Ca4P2Te (Fd-3m), T = 600 K; r2SCAN+rVV10; cubic anharmonic force as a percentage of the harmonic force at classical thermal displacements 29; 100 × τ_4ph⁻¹/τ_total⁻¹ for heat-carrying modes 9; percentage contribution of tunneling to thermal conductivity 19
LiUNbO6 (P21/c), at 300 K; r²SCAN; cubic anharmonic force as a percentage of the harmonic force at classical thermal displacements 15; 100 × τ_4ph⁻¹/τ_total⁻¹ for heat-carrying modes 9; percentage contribution of tunneling to thermal conductivity 17
bismuth selenide iodide (Pnma), T = 300 K; r2SCAN+rVV10; cubic anharmonic force as a percentage of the harmonic force at classical thermal displacements 18; 100 × τ_4ph⁻¹/τ_total⁻¹ for heat-carrying modes 14; percentage contribution of tunneling to thermal conductivity 6
Sc4GeTe4 (C2/m), at 300 K; r2SCAN+rVV10; cubic anharmonic force as a percentage of the harmonic force at classical thermal displacements 18; 100 × τ_4ph⁻¹/τ_total⁻¹ for heat-carrying modes 5; percentage contribution of tunneling to thermal conductivity 2
rock salt burnt lime, T = 600 K; r²SCAN; cubic anharmonic force as a percentage of the harmonic force at classical thermal displacements 20; 100 × τ_4ph⁻¹/τ_total⁻¹ for heat-carrying modes 19; percentage contribution of tunneling to thermal conductivity 2
KMnBi (P4/nmm), T = 300 K; r2SCAN+rVV10; cubic anharmonic force as a percentage of the harmonic force at classical thermal displacements 23; 100 × τ_4ph⁻¹/τ_total⁻¹ for heat-carrying modes 8; percentage contribution of tunneling to thermal conductivity 1
Cu2F5 (C2/c), T = 300 K; r²SCAN; cubic anharmonic force as a percentage of the harmonic force at classical thermal displacements 22; 100 × τ_4ph⁻¹/τ_total⁻¹ for heat-carrying modes 9; percentage contribution of tunneling to thermal conductivity 9
tantalum(IV) oxide (I4_1/a), T = 300 K; r²SCAN; cubic anharmonic force as a percentage of the harmonic force at classical thermal displacements 15; 100 × τ_4ph⁻¹/τ_total⁻¹ for heat-carrying modes 5
DyAsSe (Pnma), T = 300 K; r²SCAN; cubic anharmonic force as a percentage of the harmonic force at classical thermal displacements 17; 100 × τ_4ph⁻¹/τ_total⁻¹ for heat-carrying modes 8; percentage contribution of tunneling to thermal conductivity 2
ZnAl4O7 (C2/c), T = 300 K; r²SCAN; cubic anharmonic force as a percentage of the harmonic force at classical thermal displacements 13; 100 × τ_4ph⁻¹/τ_total⁻¹ for heat-carrying modes 25; percentage contribution of tunneling to thermal conductivity 19
Sr2Pt3O8 (R-3m), T = 600 K; r²SCAN; cubic anharmonic force as a percentage of the harmonic force at classical thermal displacements 19; 100 × τ_4ph⁻¹/τ_total⁻¹ for heat-carrying modes 6; percentage contribution of tunneling to thermal conductivity 4
Ba2CoSi2O7 (P-421m), at 600 K; r2SCAN+U; cubic anharmonic force as a percentage of the harmonic force at classical thermal displacements 21; 100 × τ_4ph⁻¹/τ_total⁻¹ for heat-carrying modes 14; percentage contribution of tunneling to thermal conductivity 25
SrNi2F8 (C2), T = 300 K; r2SCAN+U; cubic anharmonic force as a percentage of the harmonic force at classical thermal displacements 18; 100 × τ_4ph⁻¹/τ_total⁻¹ for heat-carrying modes 11; percentage contribution of tunneling to thermal conductivity 15
MnCrSb2O8 (Cmmm), at 600 K; r2SCAN+U; cubic anharmonic force as a percentage of the harmonic force at classical thermal displacements 19; 100 × τ_4ph⁻¹/τ_total⁻¹ for heat-carrying modes 7; percentage contribution of tunneling to thermal conductivity 5
Ni4TiGeO8 (F-43m), T = 600 K; r2SCAN+U; cubic anharmonic force as a percentage of the harmonic force at classical thermal displacements 23; 100 × τ_4ph⁻¹/τ_total⁻¹ for heat-carrying modes 7; percentage contribution of tunneling to thermal conductivity 6
titanite-type CaSi2O5, T = 600 K; r²SCAN; cubic anharmonic force as a percentage of the harmonic force at classical thermal displacements 17; 100 × τ_4ph⁻¹/τ_total⁻¹ for heat-carrying modes 8; percentage contribution of tunneling to thermal conductivity 17